Simulation summary

OFR2 run on CrGa2 (P6/mmm) finished: N(E) within ~0.2 eV of EF = 0.515 states/eV per atom, average Fermi velocity = 4.640 10⁵ m/s, near-EF spin polarization = 24.54 %, highest spin moment of any atom = 3.153 Bohr magnetons
LAK run on TiNbN2 (P4/mmm), +1.6% biaxial strain in the (001) plane, other dimensions held finished: N(E) within ~0.2 eV of EF = 0.478 states/eV per atom, average Fermi velocity = 7.715 10⁵ m/s
DFT (PBEsol) run on ordered TiI₁.₅Br₁.₅ (Amm2) finished: N(E) within ~0.2 eV of EF = 0.794 states/eV per atom
HSE06 hybrid DFT run on fcc aluminum, 5 GPa finished: N(E) within ~0.2 eV of EF = 0.321 states/eV per atom, average Fermi velocity = 16.59 10⁵ m/s
vdW-DF-cx run on VNi₂Al (P4/mmm), under biaxial strain of +2% in the (001) plane finished: N(E) within ~0.2 eV of EF = 0.952 states/eV per atom, average Fermi velocity = 3.253 10⁵ m/s, strain energy per atom = 3.735 meV/atom, mean biaxial stress (tension positive) = 2.793 GPa
DFT (PBEsol) run on Sn₂Mn₃S₃Se₂ (R3m) finished: N(E) within ~0.2 eV of EF = 0.560 states/eV per atom, near-EF spin polarization = -25.74 %, highest spin moment of any atom = 3.998 Bohr magnetons
r2SCAN meta-GGA run on HfZr₄Zn (P4/mmm), under biaxial strain of -0.75% in the (100) plane finished: N(E) within ~0.2 eV of EF = 1.220 states/eV per atom, strain energy per atom = 1.083 meV/atom, mean biaxial stress (tension positive) = -1.123 GPa
DFT-LDA run on HfRu3Si4 (Pm) finished: N(E) within ~0.2 eV of EF = 0.289 states/eV per atom
DFT (PBEsol) run on Mo₅Al₂C₂N (R3̄m) finished: N(E) within ~0.2 eV of EF = 0.742 states/eV per atom
DFT (PBEsol) run on PbSn2ZnTe4 (P4mm), at 2 GPa finished: N(E) within ~0.2 eV of EF = 0.239 states/eV per atom
DFT-LDA run on CrCo₈ (I4/mmm), +2.4% strain applied along the [100] axis (remark: doubtful) finished: N(E) within ~0.2 eV of EF = 1.428 states/eV per atom, near-EF spin polarization = -39.72 %, highest spin moment of any atom = 1.395 Bohr magnetons
HISS run on Cu₃Sn (I4/mmm) finished: N(E) within ~0.2 eV of EF = 0.159 states/eV per atom, average Fermi velocity = 12.66 10⁵ m/s
r²SCAN+rVV10 run on ordered GeSSe₀.₅Te₀.₅ (Cm) finished: N(E) within ~0.2 eV of EF = 0.294 states/eV per atom
HSE06 hybrid DFT run on NbV₅ (P3̄m1), +2% strain applied along the [0001] axis finished: N(E) within ~0.2 eV of EF = 1.130 states/eV per atom
DFT-LDA run on NpAsS (P4/nmm), under biaxial strain of +1.5% in the (001) plane finished: N(E) within ~0.2 eV of EF = 1.984 states/eV per atom, near-EF spin polarization = 86.70 %, highest spin moment of any atom = 3.236 Bohr magnetons
AM05 run on TlCuO2 (P63/mmc) finished: N(E) within ~0.2 eV of EF = 0.698 states/eV per atom
DFT-LDA run on Ru2BiO6 (P-31m), +3% biaxial strain in the (0001) plane (remark: doubtful: the average over energy may be far from the value at the Fermi level itself, and can even change the other way) finished: N(E) within ~0.2 eV of EF = 0.751 states/eV per atom
DFT-LDA run on PdAuGa2 (P4/mmm) finished: N(E) within ~0.2 eV of EF = 0.282 states/eV per atom
TM run on Nb₂ReSe₄Te₂ (P3m1) finished: N(E) within ~0.2 eV of EF = 0.885 states/eV per atom
DFT (PBEsol) run on Cd₃Sn₂SeTe₄ (R3m) (remark: doubtful: it relaxed to a cell whose proportions differ from the given one's by over 8%) finished: N(E) within ~0.2 eV of EF = 0.234 states/eV per atom
HISS run on Mg₂PtAl (P6₃/mmc) finished: N(E) within ~0.2 eV of EF = 0.199 states/eV per atom
r²SCAN+rVV10 run on FePd₂Ni₅ (I4/mmm), 6 GPa finished: N(E) within ~0.2 eV of EF = 0.687 states/eV per atom, near-EF spin polarization = -54.60 %, highest spin moment of any atom = 3.110 Bohr magnetons
MS1 run on HfMn2As2 (I4/mmm) finished: N(E) within ~0.2 eV of EF = 0.714 states/eV per atom
DFT (PBEsol) run on fluorite-type nickel disilicide, under biaxial strain of -1.5% in the (001) plane finished: N(E) within ~0.2 eV of EF = 0.296 states/eV per atom, average Fermi velocity = 6.517 10⁵ m/s, mean biaxial stress (tension positive) = -2.047 GPa
r2SCAN meta-GGA run on Mo₃Cu (Pm3̄n), cell parameters taken from Mo₃Pt finished: N(E) within ~0.2 eV of EF = 0.793 states/eV per atom
DFT-LDA run on PdGeSe₄ (P2/m), (100) biaxial strain, ε∥ = +3%, ε⊥ = 0 finished: N(E) within ~0.2 eV of EF = 0.240 states/eV per atom
r²SCAN-L run on W₂IrPt (Pmmm) finished: N(E) within ~0.2 eV of EF = 0.579 states/eV per atom, average Fermi velocity = 4.747 10⁵ m/s
DFT (PBEsol) run on CsBi₂ (Fd3̄m), cell parameters taken from RbBi₂ (remark: doubtful: the k-mesh, or the interpolation on it, may be too coarse) finished: N(E) within ~0.2 eV of EF = 0.322 states/eV per atom
r2SCAN meta-GGA run on Rh₄LiGaGe₂ (P4/mmm), cell parameters taken from Co₄LiGaGe₂ finished: N(E) within ~0.2 eV of EF = 0.292 states/eV per atom
TM run on BaSr₂Ca₃ (P4/mmm) finished: N(E) within ~0.2 eV of EF = 1.547 states/eV per atom
DFT-LDA run on Cd₂PtSn (Cmc2₁) finished: N(E) within ~0.2 eV of EF = 0.361 states/eV per atom
WC run on Co2Si (P63/mmc) finished: N(E) within ~0.2 eV of EF = 0.898 states/eV per atom